DFT results

r²SCAN+rVV10 gives the reaction HfH* + 3 Cl* → Hf vacancy + HfHCl3(g) at a top Hf atom (originally bonded to 4 O and 3 Cl) on chlorinated monoclinic HfO2(-111), with 9.2 Cl per nm² (1.31 nm² cell) (remark: not checked against measurements; includes the strain of a crowded layer; may include a rearrangement of the surface) an etch product desorption energy of 2.78 eV.

RPBE//r²SCAN+rVV10 gives the reaction Al(Me2amd)3* → Al(Me2amd)3(g) (Me2amd = N,N'-dimethylacetamidinate) at the added Al atom (originally bonded to 5 F) on α-AlF3(01-12) with an added AlF3 monomer (1.92 nm² cell) (remark: not checked against measurements; a state may be metastable) an etch product desorption energy of -0.13 eV.

HSE06-D3(BJ)//r²SCAN+rVV10 gives the reaction ZrCl* + 3 F* → Zr vacancy + ZrF3Cl(g) at a top Zr atom (originally bonded to 6 F) on a-ZrF4 (1.39 nm² cell) (remark: not checked against measurements; one site of one small amorphous model) an etch product desorption energy of 2.70 eV.

r²SCAN+rVV10 predicts that the reaction NiCl2* → Ni vacancy + NiCl2(g) at a top Ni atom (originally bonded to 5 F) on (110) surface of NiF2 (1.20 nm² cell) (remark: not checked against measurements; a state may be metastable) has an etch product desorption energy of 4.55 eV.

RPBE//r²SCAN+rVV10 predicts that the reaction Hf(OCH3)4* → Hf vacancy + Hf(OCH3)4(g) at a top Hf atom (originally bonded to 6 F) on HfF4(100) (1.52 nm² cell) (remark: not checked against measurements; a state may be metastable) has an etch product desorption energy of 0.42 eV.

r²SCAN+rVV10 gives the reaction In(CH3)2* + F* → In vacancy + InF(CH3)2(g) at a top In atom (originally bonded to 6 F) on (01-12) surface of InF3 (1.17 nm² cell) (remark: not checked against measurements; a state may be metastable) an etch product desorption energy of 2.92 eV.

HSE06-D3(BJ)//r²SCAN+rVV10 gives the reaction Al(NH3)2* + 3 F* → Al vacancy + AlF3(NH3)2(g) at a top Al atom (originally bonded to 3 O and 3 F) on fluorinated α-Al2O3(0001) with 15.3×10¹⁴ F/cm² (1.37 nm² cell) (remark: not checked against measurements) an etch product desorption energy of 2.24 eV.

ωB97M-V//r²SCAN+rVV10 predicts that the reaction LiI* → Li vacancy + LiI(g) at a top Li atom (originally bonded to 5 F) on (100) surface of LiF (1.18 nm² cell) (remark: not checked against measurements) has an etch product desorption energy of 3.14 eV.

r²SCAN+rVV10 predicts that the reaction Co(CO)* + 2 Cl* → Co vacancy + CoCl2(CO)(g) at a top Co atom (originally bonded to 5 Cl) on (10-14) surface of CoCl2 (1.49 nm² cell) (remark: not checked against measurements; another spin state is close in energy) has an etch product desorption energy of 2.69 eV.

RPBE//r²SCAN+rVV10 predicts that the reaction Hf(CO)* + 4 F* → Hf vacancy + HfF4(CO)(g) at a top Hf atom (originally bonded to 6 F) on a-HfF4 (1.39 nm² cell) (remark: not checked against measurements; one site of one small amorphous model) has an etch product desorption energy of 0.58 eV.

rev-vdW-DF2//r²SCAN+rVV10 predicts that the reaction Mg(acac)2* → Mg vacancy + Mg(acac)2(g) at a top Mg atom (originally bonded to 5 Cl) on MgCl2(10-14) (1.56 nm² cell) (remark: not checked against measurements) has an etch product desorption energy of 2.29 eV.

HSE06-D3(BJ)//r²SCAN+rVV10 predicts that the reaction La(THF)* + 3 F* → La vacancy + LaF3(THF)(g) at a top La atom (originally bonded to 9 F) on (0001) surface of LaF3 (1.33 nm² cell) (remark: not checked against measurements) has an etch product desorption energy of 5.77 eV.

r²SCAN+rVV10 gives the reaction AlBr2* + F* → Al vacancy + AlFBr2(g) at a top Al atom (originally bonded to 4 F and 2 O) on a-AlOF (in a rebuilt form of the surface, 1.39 nm² cell) (remark: not checked against measurements; a state may be metastable; one site of one small amorphous model) an etch product desorption energy of 5.27 eV.

HSE06-D3(BJ)//r²SCAN+rVV10 predicts that the reaction SnCl* + 3 F* → Sn vacancy + SnF3Cl(g) at a top Sn atom (originally bonded to 6 F) on (001) surface of SnF4 (1.65 nm² cell) (remark: not checked against measurements) has an etch product desorption energy of 3.97 eV.

r²SCAN+rVV10 gives the reaction Ga(PMe3)* + 3 F* → Ga vacancy + GaF3(PMe3)(g) at a top Ga atom (originally bonded to 5 F) on GaF3(01-12), fivefold site (2.01 nm² cell) (remark: not checked against measurements) an etch product desorption energy of 5.57 eV.

RPBE//r²SCAN+rVV10 gives the reaction Sc(OCH3)3* → Sc vacancy + Sc(OCH3)3(g) at a top Sc atom (originally bonded to 5 F) on ScF3(100), fivefold site (1.62 nm² cell) (remark: not checked against measurements; a state may be metastable; the vacancy's form may be peculiar to r2SCAN+rVV10) an etch product desorption energy of 3.39 eV.

r²SCAN+rVV10 gives the reaction Ni(py)2* + 2 Cl* → NiCl2(py)2(g) (py = pyridine) at the added Ni atom (originally bonded to 4 Cl) on NiCl2(10-14) with one added NiCl2 unit (1.44 nm² cell) (remark: not checked against measurements; a structure isn't fully relaxed; another spin state is close in energy) an etch product desorption energy of 1.98 eV.

HSE06-D3(BJ)//r²SCAN+rVV10 gives the reaction Zn(en)* + 2 Cl* → Zn vacancy + ZnCl2(en)(g) (en = ethylenediamine) at a top Zn atom (originally bonded to 4 Cl) on δ-ZnCl2 (100) slab (1.82 nm² cell) (remark: not checked against measurements) an etch product desorption energy of 2.23 eV.

r²SCAN+rVV10 predicts that the reaction InI2* + F* → In vacancy + InFI2(g) at a top In atom (originally bonded to 3 O and 3 F) on fluorine-terminated bixbyite-type In2O3(111) with a F surface density of 3.4 nm⁻² (1.78 nm² cell) (remark: not checked against measurements; a state may be metastable) has an etch product desorption energy of 5.64 eV.

rev-vdW-DF2//r²SCAN+rVV10 predicts that the reaction Ga(NMe2)2* + F* → Ga vacancy + GaF(NMe2)2(g) at a top Ga atom (originally bonded to 3 F and 2 O) on fluorine-passivated β-Ga2O3(010) with 11.6 fluorine atoms per nm² (1.37 nm² cell) (remark: not checked against measurements; a state may be metastable; the surface is metastable, as it has a lower form) has an etch product desorption energy of 4.83 eV.

HSE06-D3(BJ)//r²SCAN+rVV10 predicts that the reaction ZnBr* + F* → Zn vacancy + ZnFBr(g) at a top Zn atom (originally bonded to 5 F) on (110) surface of ZnF2 (1.65 nm² cell) (remark: not checked against measurements) has an etch product desorption energy of 3.17 eV.

HSE06-D3(BJ)//r²SCAN+rVV10 gives the reaction Fe(acac)* + Cl* → Fe vacancy + FeCl(acac)(g) at a top Fe atom (originally bonded to 5 Cl) on (10-14) surface of FeCl2 (1.50 nm² cell) (remark: not checked against measurements; includes a rearrangement of the surface; the vacancy's form may be peculiar to r2SCAN+rVV10) an etch product desorption energy of 3.11 eV.

RPBE//r²SCAN+rVV10 predicts that the reaction La(hfac)2* + Cl* → La vacancy + LaCl(hfac)2(g) at a top La atom (originally bonded to 8 Cl) on (10-10) surface of LaCl3 (1.96 nm² cell) (remark: not checked against measurements) has an etch product desorption energy of 0.23 eV.

RPBE//r²SCAN+rVV10 predicts that the reaction Hf* + 4 F* → Hf vacancy + HfF4(g) at a top Hf atom (originally bonded to already come out onto the surface, 6.3 Å from its site, and has 6 F) on fluorinated (-111) surface of monoclinic HfO2 with 18.3 F atoms per nm² (in a rebuilt form of the surface, 1.31 nm² cell) (remark: not checked against measurements; the surface has many rebuilt forms, and lower ones may exist; the surface is metastable, as it has a lower form) has an etch product desorption energy of 1.04 eV.